Computed values

buckled-dimer p(2×2) phase of the clean (100) face of germanium, (tert-butyl)phosphine adsorbed, 1.28 nm² periodic slab model
functional: r²SCAN+rVV10
d_min(P_molecule–Ge_surface): 2.37 Å